{"compound": "reaction CO* → C* + O* on Si-terminated NbSi2(10-12)", "method": "harmonic transition-state theory on optB88-vdW//rev-vdW-DF2", "remark": "the same calculation in rev-vdW-DF2 missed its lab check on barriers", "log₁₀ of the forward rate constant kf (s⁻¹) at 200 °C": 1.3, "log₁₀ of the forward rate constant kf (s⁻¹) at 300 °C": 3.1, "log₁₀ of the forward rate constant kf (s⁻¹) at 400 °C": 4.4, "base-10 logarithm of the reactive sticking coefficient at 300 °C": -1.0}
{"compound": "reaction Ir(EtCp)* → Ir* + (EtCp)* on Ir(211)", "method": "harmonic transition-state theory on r2SCAN+rVV10//rev-vdW-DF2", "remark": "the same calculation in rev-vdW-DF2 missed its lab check on barriers; the saddle has no imaginary mode on a rigid slab; the barrier may be too low, as DFT didn't follow the whole path; a much lower path may exist", "log₁₀ of the forward rate constant kf (s⁻¹) at 200 °C": -1.3, "log₁₀ of the forward rate constant kf (s⁻¹) at 300 °C": 1.3, "log₁₀ of the forward rate constant kf (s⁻¹) at 400 °C": 3.1, "common logarithm of the rate constant of the back reaction in s⁻¹ per site, at 300 °C and unit coverages": 1.9}
{"compound": "breakdown of CCCCC already adsorbed on rhodium (111) into CCC* and C2*", "method": "harmonic transition-state theory on r2SCAN+rVV10//rev-vdW-DF2", "remark": "the same calculation in rev-vdW-DF2 missed its lab check on barriers; the slab's lower magnetic state isn't used", "log₁₀ of the forward rate constant kf (s⁻¹) at 200 °C": -3.5, "log₁₀ of the forward rate constant kf (s⁻¹) at 300 °C": -0.7, "log₁₀ of the forward rate constant kf (s⁻¹) at 400 °C": 1.3, "common logarithm of the rate constant of the back reaction in s⁻¹ per site, at 300 °C and unit coverages": 0.3}
{"compound": "reaction Ru(C2H5)Cp(CO)2* → Ru(CH3CH)Cp(CO)2* + H* on Ru(0001) precovered with 3.1 C2H5 per nm²", "system": "slab area 1.59 × 10⁻¹⁴ cm² per cell", "method": "harmonic transition-state theory on r2SCAN+rVV10//rev-vdW-DF2", "remark": "the same calculation in rev-vdW-DF2 missed its lab check on clean surfaces' barriers; the barrier may be too high, as the path starts above the reactants' lowest state; may be too fast, as any rise to the separated fragments isn't counted", "log₁₀ of the forward rate constant kf (s⁻¹) at 200 °C": 6.6, "log₁₀ of the forward rate constant kf (s⁻¹) at 300 °C": 7.8, "log₁₀ of the forward rate constant kf (s⁻¹) at 400 °C": 8.6, "log10 of the unblocked reaction probability per gas-surface encounter at 300 °C (no blocking by the layer)": 0.0}
{"compound": "the reaction CoH(PF3)2* → CoH(PF3)* + PF3* on Co/Si-terminated CoSi(100)", "method": "harmonic transition-state theory on RPBE//rev-vdW-DF2", "log₁₀ of the forward rate constant kf (s⁻¹) at 200 °C": 5.5, "log₁₀ of the forward rate constant kf (s⁻¹) at 300 °C": 6.8, "log₁₀ of the forward rate constant kf (s⁻¹) at 400 °C": 7.7, "common logarithm of the rate constant of the back reaction in s⁻¹ per site, at 300 °C and unit coverages": 2.2}
{"compound": "the reaction cyclo[CH(SiI3)CHCHCHCH]* → cyclo[CH(SiI2)CHCHCHCH]* + I* on Si-terminated C49-TiSi2(021) (axes a < c < b)", "method": "harmonic transition-state theory on rev-vdW-DF2", "remark": "this method missed its lab check on barriers", "log₁₀ of the forward rate constant kf (s⁻¹) at 200 °C": 8.2, "log₁₀ of the forward rate constant kf (s⁻¹) at 300 °C": 9.0, "log₁₀ of the forward rate constant kf (s⁻¹) at 400 °C": 9.6, "common logarithm of the rate constant of the back reaction in s⁻¹ per site, at 300 °C and unit coverages": -0.3, "base-10 logarithm of the reactive sticking coefficient at 300 °C": -0.1}
{"compound": "*SiBr2N(CH3)2 → *N(CH3)2 + *SiBr2 on the Si-terminated (112) facet of tetragonal-phase MoSi2", "method": "harmonic transition-state theory on optB88-vdW//rev-vdW-DF2", "remark": "the same calculation in rev-vdW-DF2 missed its lab check on barriers", "log₁₀ of the forward rate constant kf (s⁻¹) at 200 °C": 10.9, "log₁₀ of the forward rate constant kf (s⁻¹) at 300 °C": 11.3, "log₁₀ of the forward rate constant kf (s⁻¹) at 400 °C": 11.6, "common logarithm of the rate constant of the back reaction in s⁻¹ per site, at 300 °C and unit coverages": 10.3}
{"compound": "Mo(PF3)3(ads) → Mo(PF3)2(ads) + PF3(ads) on Mo3Si(110) with Si termination", "method": "harmonic transition-state theory on optB88-vdW//rev-vdW-DF2", "remark": "the same calculation in rev-vdW-DF2 missed its lab check on barriers", "log₁₀ of the forward rate constant kf (s⁻¹) at 200 °C": 1.2, "log₁₀ of the forward rate constant kf (s⁻¹) at 300 °C": 3.5, "log₁₀ of the forward rate constant kf (s⁻¹) at 400 °C": 5.0, "common logarithm of the rate constant of the back reaction in s⁻¹ per site, at 300 °C and unit coverages": 4.1}
{"compound": "reaction CO* → C* + O* on N-terminated ε-TaN(10-11)", "method": "harmonic transition-state theory on optB88-vdW//rev-vdW-DF2", "remark": "the same calculation in rev-vdW-DF2 missed its lab check on barriers", "log₁₀ of the forward rate constant kf (s⁻¹) at 200 °C": 6.2, "log₁₀ of the forward rate constant kf (s⁻¹) at 300 °C": 7.4, "log₁₀ of the forward rate constant kf (s⁻¹) at 400 °C": 8.3, "common logarithm of the rate constant of the back reaction in s⁻¹ per site, at 300 °C and unit coverages": -5.3, "base-10 logarithm of the reactive sticking coefficient at 300 °C": 0.0}
{"compound": "Mo(CH2CCH2)(a) → Mo(a) + CH2CCH2(a) on the (321) face of molybdenum", "method": "harmonic transition-state theory on optB88-vdW//rev-vdW-DF2", "remark": "the same calculation in rev-vdW-DF2 missed its lab check on barriers", "log₁₀ of the forward rate constant kf (s⁻¹) at 200 °C": 3.8, "log₁₀ of the forward rate constant kf (s⁻¹) at 300 °C": 5.4, "log₁₀ of the forward rate constant kf (s⁻¹) at 400 °C": 6.4, "common logarithm of the rate constant of the back reaction in s⁻¹ per site, at 300 °C and unit coverages": 6.0}
{"compound": "the reaction RuH(PF3)* → RuH* + PF3* on Al-terminated RuAl(100)", "method": "harmonic transition-state theory on RPBE//rev-vdW-DF2", "log₁₀ of the forward rate constant kf (s⁻¹) at 200 °C": -4.7, "log₁₀ of the forward rate constant kf (s⁻¹) at 300 °C": -1.5, "log₁₀ of the forward rate constant kf (s⁻¹) at 400 °C": 0.7}
{"compound": "the reaction cyclo[CH2CH2CH2CH2CH]* → cyclo[CH2CH2CH2CHCH]* + H* on Al/Co-terminated CoAl(110)", "method": "harmonic transition-state theory on rev-vdW-DF2", "remark": "this method missed its lab check on barriers", "log₁₀ of the forward rate constant kf (s⁻¹) at 200 °C": 13.0, "log₁₀ of the forward rate constant kf (s⁻¹) at 300 °C": 13.1, "log₁₀ of the forward rate constant kf (s⁻¹) at 400 °C": 13.1, "common logarithm of the rate constant of the back reaction in s⁻¹ per site, at 300 °C and unit coverages": 4.5}
{"compound": "CHCHCHC_ads → CHCHCC_ads + H_ads on aluminum-terminated Al3Ti(110)", "method": "harmonic transition-state theory on r2SCAN+rVV10//rev-vdW-DF2", "remark": "the same calculation in rev-vdW-DF2 missed its lab check on barriers", "log₁₀ of the forward rate constant kf (s⁻¹) at 200 °C": 3.8, "log₁₀ of the forward rate constant kf (s⁻¹) at 300 °C": 5.4, "log₁₀ of the forward rate constant kf (s⁻¹) at 400 °C": 6.6, "common logarithm of the rate constant of the back reaction in s⁻¹ per site, at 300 °C and unit coverages": 9.7}
{"compound": "SiF* + H* → HF* + Si* on Mo5Si3 (110), Si-terminated surface", "method": "harmonic transition-state theory on RPBE//rev-vdW-DF2", "log10(kf/s⁻¹) at 200 °C, per site at unit coverages": -13.3, "log10(kf/s⁻¹) at 300 °C, per site at unit coverages": -8.6, "log10(kf/s⁻¹) at 400 °C, per site at unit coverages": -5.3, "common logarithm of the rate constant of the back reaction in s⁻¹ per site, at 300 °C and unit coverages": 5.5}
{"compound": "the reaction Mo((CH3)3CN)2(HN(CH3)2)(NH)* → Mo((CH3)3CN)2(NH)* + HN(CH3)2* on Mo/N-terminated β-Mo2N(001)", "method": "harmonic transition-state theory on RPBE//rev-vdW-DF2", "log₁₀ of the forward rate constant kf (s⁻¹) at 200 °C": 10.8, "log₁₀ of the forward rate constant kf (s⁻¹) at 300 °C": 11.2, "log₁₀ of the forward rate constant kf (s⁻¹) at 400 °C": 11.5, "common logarithm of the rate constant of the back reaction in s⁻¹ per site, at 300 °C and unit coverages": 1.7}
{"compound": "reaction Al(CH3)(Cp)* → Al(Cp)* + CH3* on Al/Sc-terminated Al3Sc(111)", "method": "harmonic transition-state theory on rev-vdW-DF2", "remark": "this method missed its lab check on barriers", "log₁₀ of the forward rate constant kf (s⁻¹) at 200 °C": 5.5, "log₁₀ of the forward rate constant kf (s⁻¹) at 300 °C": 6.7, "log₁₀ of the forward rate constant kf (s⁻¹) at 400 °C": 7.6, "common logarithm of the rate constant of the back reaction in s⁻¹ per site, at 300 °C and unit coverages": 6.6}
{"compound": "reaction Ru(chd)(CO)3* → Ru(cyclo[CH2CHCHCHCHCH])(CO)3* + H* on Ru/Si-terminated CsCl-type RuSi(110)", "system": "chd: 1,3-cyclohexadiene", "method": "harmonic transition-state theory on r2SCAN+rVV10//rev-vdW-DF2", "remark": "the same calculation in rev-vdW-DF2 missed its lab check on barriers; the barrier may be too low, as DFT didn't follow the whole path", "log₁₀ of the forward rate constant kf (s⁻¹) at 200 °C": 4.3, "log₁₀ of the forward rate constant kf (s⁻¹) at 300 °C": 5.9, "log₁₀ of the forward rate constant kf (s⁻¹) at 400 °C": 7.0, "common logarithm of the rate constant of the back reaction in s⁻¹ per site, at 300 °C and unit coverages": -4.3, "base-10 logarithm of the reactive sticking coefficient at 300 °C": -5.3}
{"compound": "loss of one H atom from adsorbed CH3NH to the surface, forming CH2NH* and H*, on Al-terminated CuAl2(001) (θ phase)", "method": "harmonic transition-state theory on r2SCAN+rVV10//rev-vdW-DF2", "remark": "the same calculation in rev-vdW-DF2 missed its lab check on barriers; the barrier may be too low, as DFT didn't follow the whole path", "log₁₀ of the forward rate constant kf (s⁻¹) at 200 °C": -3.7, "log₁₀ of the forward rate constant kf (s⁻¹) at 300 °C": -0.8, "log₁₀ of the forward rate constant kf (s⁻¹) at 400 °C": 1.3, "common logarithm of the rate constant of the back reaction in s⁻¹ per site, at 300 °C and unit coverages": -0.2}
{"compound": "the reaction dmap* → CH3N(CH2)CH2CH(CH3)O* + H* on Ni(111)", "system": "dmap: 1-dimethylamino-2-propoxide", "method": "harmonic transition-state theory on optB88-vdW//rev-vdW-DF2", "remark": "the same calculation in rev-vdW-DF2 missed its lab check on barriers", "log₁₀ of the forward rate constant kf (s⁻¹) at 200 °C": 3.9, "log₁₀ of the forward rate constant kf (s⁻¹) at 300 °C": 5.5, "log₁₀ of the forward rate constant kf (s⁻¹) at 400 °C": 6.6, "common logarithm of the rate constant of the back reaction in s⁻¹ per site, at 300 °C and unit coverages": 5.6}
{"compound": "the reaction SiCl* → Cl* + Si* on Si-terminated NiSi2(111)", "method": "harmonic transition-state theory on RPBE//rev-vdW-DF2", "remark": "the barrier may be too low, as DFT didn't follow the whole path", "log₁₀ of the forward rate constant kf (s⁻¹) at 200 °C": 8.1, "log₁₀ of the forward rate constant kf (s⁻¹) at 300 °C": 8.9, "log₁₀ of the forward rate constant kf (s⁻¹) at 400 °C": 9.4, "common logarithm of the rate constant of the back reaction in s⁻¹ per site, at 300 °C and unit coverages": 4.3}